Sr2PtH6 [#64]
functional: r2SCAN
heat of formation: -0.67 eV per atom

pseudowollastonite (CaSiO3) [#15]
functional: r2SCAN
E_b (hydrogenic donor): 132.37 meV
donor Bohr radius: 6.4 angstrom
static relative permittivity ε_r screening a point charge: 9.1

Sr2Pd2Al (011) [#43]
functional: r2SCAN
surface energy: 0.83 J m-2

Tl2TiTeO6 [#146]
functional: HSE06
calculated smallest valence-to-conduction band separation at the same k-point: 2.12 eV

HfO2: monoclinic HfO2 with 2 F and 1 N added, and 2 O removed, in charge state −1, structure 3e4e06
functional: r2SCAN
total energy change from the initial state: -1.13 eV

Ir2ZnAl (110) [#225]
functional: r2SCAN
vacuum work function: 4.98 eV

GaAs, doped with 10^19.6 cm⁻³ Zn, grown at 475 °C with anion share 0.5 and 10^−1 bar of hydrogen, annealed at 475 °C
functional: r2SCAN
decimal logarithm of the hole number density per cubic centimetre: 19.60
acceptor ionization energy: 0.0222 eV
supersaturation in energy terms: -0.200 eV

chalcopyrite MgSiP2
functional: HSE06
calculated band-gap energy: 2.00 eV
experimental value: band gap 2.03 eV (chalcopyrite)

Sr3ErCrO6 [R-3c]
functional: r2SCAN
average surface energy of the equilibrium crystal shape: 1.19 J m-2
Wulff area fraction of the main facet family: 55 %
flatness of the crystal's equilibrium form: 1

1,1,1-trifluoro-N-methylsilanamine at 200 °C
functional: B3LYP-D3(BJ)
reaction energy ΔE on oxide: -0.60 eV

Ruddlesden–Popper Cs2SnI2Cl2 (001) [#139]
functional: vdW-DF-cx
surface energy: 0.13 J m-2

ThUGa3Al3 [#187]
functional: r2SCAN
magnetization M: 0.00 μB per atom